Simulation summary

compound & symmetry & system & theory & remark & result \\
\hline
A-lanthana & - & pair made of a H interstitial and an O vacancy, charge -3, spin 1, on the O site with 4 La at a mean 2.39 Å, about C3v symmetry, nucleus: La with 7 O at 2.36 to 2.87 Å and 1 H at 2.38 Å, 3.76 Å from the atom with the most spin & DD-PBE0 on HSE06 geometries & not fully relaxed & net spin on the atom (in its Voronoi cell) 0.001 electrons \\
bare monoclinic HfO2(001) & - & surface Hf atom (bonded to 4 O, and to 2 F of the adsorbate; 0.8 Å below the adsorbate-free surface's top heavy atom) beside reacted BF3 (split into BF2 (on Hf and O) and F (on Hf)), coverage 0.95 per nm² & r2SCAN+rVV10 & the surface is metastable, as it has a lower form; other products may be lower & shortest bond length Hf-O 1.91 Å; longest bond length Hf-O 2.18 Å; shortest bond length Hf-F (to the adsorbate) 2.06 Å; longest bond length Hf-F (to the adsorbate) 2.12 Å \\
first intermediate in the aqueous cleavage of the Si-O bond of Si(OH)2F-OH by H2F3⁻ & - & 3 further explicit waters, etchant at 1 mol/L, associative path; at this point: adduct & B3LYP-D4/C-PCM & - & Si-O distance (bond to the leaving group) 1.690 Å \\
indium gallium oxide (amorphous, 1 In per 2 Ga) & - & O atom (bonded to 1 In and 2 Ga; 2.63 Å from the defect) (the lower in shift of 2 such) at an O vacancy holding two H (charge 0; as two H on metals; the missing O was bonded to 3 Ga; nearest metals Ga at 1.9 Å, Ga at 2.3 Å, Ga at 2.4 Å, Ga at 2.9 Å and Ga at 3.0 Å) & r2SCAN & not checked against measurements; a learned potential made the glass; with the core hole its sign may differ & initial-state O 1s binding-energy shift (relative to its element's mean in the defect-free film) -0.10 eV; initial-state O 1s binding-energy shift (relative to the same atom without the defect) 0.30 eV \\
CH$_3$CH(CH$_3$)NC(CH$_2$)NCH(CH$_3$)CH$_3$* dissociating to CH$_3$CH(CH$_3$)NC(CH$_2$)NC(CH$_3$)CH$_3$* + H* on Al/Cu-terminated η2-CuAl(001) (b < c < a) & - & - & RPBE//rev-vdW-DF2 & not checked against measurements & reaction energy (each species adsorbed separately) 0.68 eV \\
In-Ga-Zn oxide (amorphous, 5:1:3 metal atomic ratio) & - & Ga atom (bonded to 4 O; to 5 O without the defect; 3.18 Å from the defect) at interstitial H (charge -1; as a hydroxyl; nearest metals Zn at 2.4 Å, Zn at 2.5 Å, In at 2.7 Å, In at 3.0 Å and Zn at 3.1 Å) & r2SCAN & not checked against measurements; a learned potential made the glass; it may ionize in a larger cell; metals trap two of the electrons, and in HSE06 such forms are almost never as stable as charge +1; without the cell's charged background, about 0.2 eV higher per unit of positive charge; with the core hole its sign may differ & initial-state Ga 1s binding-energy shift (relative to its element's mean in the defect-free film) -0.27 eV; initial-state Ga 1s binding-energy shift (relative to the same atom without the defect) -0.01 eV \\
the reaction Ru(dmpd)2* → Ru(CH3C(CH)CHC(CH2)CH3)(dmpd)* + H* on Ru(0001) precovered with 1.3 dmpd per nm² & - & 1.59 nm² cell, dmpd: 2,4-dimethylpentadienyl & r2SCAN+rVV10//rev-vdW-DF2 & the same calculation in rev-vdW-DF2 missed its lab check on clean surfaces' barriers; any barrier to entering the layer is left out & energy of the transition state relative to the gas-phase reactant -1.05 eV \\
isolated Ru adatom on monolayer WS$_2$ under 3% biaxial tensile strain & - & - & transition-state theory on rev-vdW-DF2 with r2SCAN+rVV10's prefactor & the same calculation in r2SCAN+rVV10 missed its lab check on barriers & rate per path of hopping in the easiest direction (25 °C) 0.00013 s⁻¹; rate per path of hopping in the easiest direction (100 °C) 0.29 s⁻¹; rate per path of hopping in the easiest direction (250 °C) 1900 s⁻¹; rate per path of hopping in the easiest direction (400 °C) 250000 s⁻¹ \\
Ba-substituted rocksalt CaO (1 Ba_Ca per 16-f.u. cell) & - & relaxed to zero stress & LDA & not checked against measurements & energy relative to 0.937 rock-salt CaO + 0.063 rock-salt BaO 73.1 meV per formula unit \\
am-Ga$_2$O$_3$ & - & O atom (bonded to 3 Ga; 2.74 Å from the defect) (the lower in coupling of 2 such) at interstitial H (charge -1; as H on metal; nearest metals Ga at 1.6 Å, Ga at 1.8 Å, Ga at 2.8 Å, Ga at 2.8 Å and Ga at 3.0 Å) & LAK on r2SCAN geometries & such values missed their lab check; a learned potential made the glass; usually not the lowest form at this charge; includes a lasting rearrangement of the glass & quadrupole coupling C_Q of ¹⁷O 4.54 MHz \\
reaction of TaCl$_4$I with HI to form TaCl$_3$I$_2$ and HCl in the gas phase & - & - & transition-state theory with Eckart tunneling on ωB97M-V//ωB97X-D3(BJ) & this method missed its lab check on rates & log10 of the reaction probability per collision (100 °C, high-pressure limit) -9.2; log10 of the reaction probability per collision (200 °C, high-pressure limit) -8.2; log10 of the reaction probability per collision (300 °C, high-pressure limit) -7.5; log10 of the reaction probability per collision (400 °C, high-pressure limit) -6.9 \\
F-covered Pd(111) at a coverage of 30.5 F atoms/nm², starting from the clean surface & - & removal of one surface atom as PdF2(g), periodic surface cell, 0.79 nm² in area & r2SCAN+rVV10 & not checked against measurements; a rebuilt layer, which a real surface needn't reach; an upper bound; its electronic state is in doubt & removal energy (at the easiest site found, with any ligands taken from the surface) 3.74 eV \\
first intermediate in the aqueous cleavage of the Si-N bond of Si(OSiH3)3-NHSiH3 (a cluster model of silicon oxynitride) by water (helped by NH3) & - & 3 further explicit waters, etchant at 1 mol/L, associative path; at this point: adduct & ωB97M-V/SMD//B3LYP-D4 & - & Si-N Wiberg bond order (bond to the leaving group) 0.78; intrinsic atomic orbital charge on the central Si 1.81 e; intrinsic atomic orbital charge on the leaving N -1.17 e \\
Ti6 cluster on Ag(111) & - & most stable cluster geometry obtained, surface reaction not included & r2SCAN+rVV10 & this method missed its lab check; rests on an intact structure that is metastable against reacting with the surface & binding energy per atom against isolated adatoms (positive if bound) 1.00 eV; energy to detach one atom as an isolated adatom 1.45 eV; energy per atom relative to the bulk metal 1.33 eV; binding energy per atom against free atoms (positive if bound) 3.54 eV; energy to split into adsorbed clusters of 4 and 2 atoms 2.12 eV; energy to split into adsorbed clusters of 3 and 3 atoms 1.54 eV \\
layered hexagonal Zn$_{0.67}$Mg$_{0.33}$O, held flat, with Si substituted on 4.17% of cation sites and 4.17% of cation sites left vacant for charge compensation & - & σ = 0, single SQS configuration, Zn$_{28}$Mg$_{16}$Si$_2$O$_{48}$ & r2SCAN & not checked against measurements & lattice constant a 3.430 Å; lattice constant c 4.327 Å \\
hydroxylated wurtzite ZnO(0001), with 5.6 bridging OH per nm² & - & surface Zn atom (bonded to 4 O; 1.3 Å below the adsorbate-free surface's top heavy atom; one of 4 alike) beside intact adsorbed HfCp(NMe2)3, coverage 0.92 per nm² & HSE06 ΔSCF on r2SCAN+rVV10 geometries & its lab check passed, but had no case like this; the slab has an unscreened polarization field; partly dissociated, with a bond stretched by over 18%; the slab's own field lowers the top's lines by roughly 0.2 eV against the substrate's; a bond of the surface opens; less sure, as electrons probably drifted into a level that the hole pulls down & core-level Zn 2p3/2 binding-energy shift (relative to the substrate's own line) 0.62 eV \\
product complex of the gas-phase protolysis RuCp2 + CH3CH2OH → Ru(CH3CH2O)Cp + CpH & - & calculated as a singlet & ωB97M-V//ωB97X-D3(BJ) & not checked against measurements & enthalpy at 298 K relative to the separated reactants 149.3 kJ/mol \\
product complex for the gas-phase ligand-exchange reaction Ta(CH$_3$)F$_4$ + Al(CH$_3$)$_3$ → Ta(CH$_3$)$_2$F$_3$ + Al(CH$_3$)$_2$F & - & calculated as a singlet & PW6B95-D3(BJ)//ωB97X-D3(BJ) & not checked against measurements & enthalpy at 298 K relative to the separated reactants -124.3 kJ/mol \\
bixbyite indium(III) oxide & Ia-3 & Na interstitial, 1×10²⁰ cm⁻³ of defects in the +1 charge state, neglecting phonon-carrier scattering & PBEsol (partly with r2SCAN force constants) + T-matrix and Boltzmann transport & the same calculation in r2SCAN missed its lab check on dopants that give free carriers; the defect's scattering is probably a little low & mean phonon-defect scattering rate (0.5 THz) 0.014 ns⁻¹; mean phonon-defect scattering rate (1 THz) 0.28 ns⁻¹; mean phonon-defect scattering rate (1.5 THz) 1.8 ns⁻¹; mean phonon-defect scattering rate (2 THz) 7.5 ns⁻¹; mean phonon-defect scattering rate (3 THz) 63 ns⁻¹; mean phonon-defect scattering rate (4 THz) 70 ns⁻¹ \\
indium zinc oxide (amorphous, 1 In per 3 Zn) & - & O atom (bonded to 2 In and 1 Zn; 2.91 Å from the defect) at an O vacancy with one H 3.2 Å away (charge -1; as H on metal; the missing O was bonded to 4 Zn; the metals nearest to the vacant site are Zn at 1.5 Å, Zn at 1.6 Å, Zn at 2.0 Å, Zn at 2.7 Å and Zn at 3.2 Å) & LAK on r2SCAN geometries & such values missed their lab check; a learned potential made the glass; it may ionize in a larger cell; metals trap two of the electrons, and in HSE06 such forms are almost never as stable as charge +1 & quadrupole coupling C_Q of ¹⁷O 5.18 MHz \\
fluorinated rutile SnO$_2$(110) (9.3 F/nm²) & - & reaction Sn* + 4 F* + 3 CH3OH(g) → Sn vacancy + SnF(OCH3)3(g) + 3 HF(g) at a top Sn atom (originally bonded to 5 O and 1 F), periodic surface cell, 1.29 nm² in area & ωB97M-V//r2SCAN+rVV10 & r2SCAN+rVV10 missed its lab check on which materials etch; sensitive to the slab's thickness; the last uptake includes an O atom's return to its site & overall reaction energy per atom removed 6.78 eV \\
In-Ga-Zn oxide (amorphous, 2:3:1 metal atomic ratio) & - & In atom (bonded to 6 O at 2.08 to 2.37 Å), no defects, quench #6 & HSE06 on r2SCAN geometries & such values missed their lab check, which had only other elements; a learned potential made the glass & quadrupole coupling C_Q of ¹¹⁵In -187 MHz \\
γ-InSe (R3m) with 3.12 at.% of the Se sublattice occupied by Br (5.3×10^20 cm^-3) & - & bulk layered structure, periodic neutral dopants, site beside 3 In in the upper half of the layer (along z), host r2SCAN+rVV10 lattice, Wyckoff site symmetry 3m, SOC off & LAK on r2SCAN+rVV10 geometries & the same calculation in HSE06 missed its lab check; another form is close in energy, and other methods may prefer it & rise of the absorption edge (undoped host with as many electrons in rigid bands) 0.749 eV; optical effective mass (undoped host with as many electrons in rigid bands) 0.353 m_e; unscreened plasma energy (undoped host with as many electrons in rigid bands) 1.44 eV \\
Si(100)-2×1 surface saturated with H–Si–Si–OH dimers, all oriented the same way within a row & - & Co atom (in C3HCoNO4; bonded to 3 C and N, and to Si of the surface) of reacted Co(CO)3(NO) (turned into C3HCoNO4 (with H from the slab, on Si)), at a coverage of 0.85/nm² & r2SCAN ΔSCF on r2SCAN+rVV10 geometries & not checked against measurements; the surface is metastable, as it has a lower form; other products may be lower; less sure for a transition metal in a compound & core-level Co 2p3/2 binding-energy shift (relative to Co bonded to N and 3 C in gaseous Co(CO)3(NO)) -3.03 eV; initial-state part of the Co 2p3/2 shift (relative to Co bonded to N and 3 C in gaseous Co(CO)3(NO)) -1.16 eV; final-state (screening) part of the Co 2p3/2 shift (relative to Co bonded to N and 3 C in gaseous Co(CO)3(NO)) -1.87 eV \\
single Pd adatom at a type-A step edge (square microfacet) of Co(0001) & - & - & RPBE & the same calculation in r2SCAN+rVV10 missed its lab check on barriers & hopping barrier on the upper terrace 0.114 eV; hopping barrier along the step's foot 0.364 eV; barrier for descending the step by a hop, from its upper edge 0.559 eV; Ehrlich-Schwoebel barrier by a hop (descent saddle less terrace saddle) 0.370 eV; barrier for descending the step by exchange, from its upper edge 0.423 eV; Ehrlich-Schwoebel barrier by exchange (descent saddle less terrace saddle) 0.233 eV \\
H-terminated InN(000-1) & - & reaction InCH3(g) + H* → InH(CH3)* (insertion in a surface bond) at a surface N atom, H coverage of 3/4 monolayer, surface supercell of 1.30 nm² & r2SCAN+rVV10 & not checked against measurements & activation barrier (from the adsorbed state) 1.63 eV; transition-state energy (relative to the separated reactants) 0.15 eV; reverse barrier 1.06 eV \\
C$_6$H$_6$ adsorbed on the (131) surface of C54-phase TiSi$_2$ with mixed Si/Ti termination (lattice parameters a < b < c) & - & - & rev-vdW-DF2 & this method missed its lab check & adsorption energy (negative if bound) -1.46 eV; formation energy (against CH4(g) and H2(g)) 4.90 eV \\
magnesia (MgO) & Fm-3m & pair made of a F-on-O substitution and a F-on-O substitution, charge +1, spin 1/2, about D2h symmetry, nucleus: Mg with 4 O at 2.02 to 2.09 Å, with the most spin, mean of 2 alike & PBEsol on HSE06 geometries & this charge is never the stable one & quadrupole coupling eQVzz/h of ²⁵Mg -6.15 MHz; net spin on the atom (in its Voronoi cell) 0.108 electrons \\
tetragonal (P42/nmc) Hf0.5Zr0.5O2 with Y on 9.38% of the cation sites and V on 9.38% of the cation sites & - & stress-free, one quasi-random Hf13Zr13Y3V3O64 cell & HSE06 & not checked against measurements; the tetragonal cell is distorted, and is tetragonal only on average & calculated band gap (counting any defect levels) 3.89 eV \\
tetragonal STO & I4/mcm & vanadium-on-Ti substitution, charge -1, spin 1, about C1 symmetry, nucleus: O with 1 Ti at 1.92 Å, 1 V at 1.97 Å and 3 Sr at 2.66 to 2.84 Å, 1.97 Å from the atom with the most spin & HSE06 & some of the distortion may be the host's own & isotropic ¹⁷O hyperfine coupling a 3.55 MHz; axial ¹⁷O hyperfine coupling b (A∥ = a + 2b) -1.46 MHz; quadrupole coupling eQVzz/h of ¹⁷O -1.34 MHz; field-gradient asymmetry η 0.65; net spin on the atom (in its Voronoi cell) 0.009 electrons; net s spin on the atom (in its PAW sphere) -0.001 electrons \\
amorphous SiO$_2$ surface with 4.1 fluorine atoms per square nanometer & - & etch step (*O)2SiF2 + HF(g) → (*O)SiF3 + *OH (HF breaking the Si-O back bond; once the site has reacted with 1 HF), Si site with initial bond lengths Si-F 1.56, 1.57 Å and Si-O 1.60, 1.60 Å, breaking the 1.60 Å bond, 1.45 nm² cell & HSE06-D3(BJ)//r2SCAN+rVV10 with a CCSD(T) cluster correction & r2SCAN+rVV10 missed its lab check on barriers; one patch of a glass that a learned potential made; one site of one small amorphous model; the surface is metastable, as it has a lower form & activation barrier (from the adsorbed state) 1.33 eV; transition-state energy (relative to the separated reactants) 1.02 eV; reverse barrier 1.35 eV; overall barrier (largest rise from any state to a later one) 1.33 eV \\
ordered Hf$_{0.5}$Zr$_{0.5}$O$_2$ & Pc & pair made of an Y-on-Zr substitution and a F-on-O substitution, polar orthorhombic phase, Hf and Zr in alternate (001) planes, charge +1, spin 1/2, on the O site with 1 Hf and 2 Zr at a mean 2.11 Å, about C1 symmetry, nucleus: Zr with 7 O at 1.99 to 2.27 Å, 3.11 Å from the atom with the most spin & HSE06 & a lower, rearranged state exists & quadrupole coupling eQVzz/h of ⁹¹Zr 24.9 MHz; field-gradient asymmetry η 0.70; net spin on the atom (in its Voronoi cell) -0.006 electrons; net s spin on the atom (in its PAW sphere) -0.001 electrons; net d spin on the atom (in its PAW sphere) -0.004 electrons \\